DFT results

| Crystal | Symmetry | Functional | Hyperbolic bandwidth [eV] | Average imaginary part of the interband relative permittivity (800–2500 nm) |
|---|---|---|---|---|
| Y2Pt3P | Fmmm | r2SCAN | 0.00 | 44 |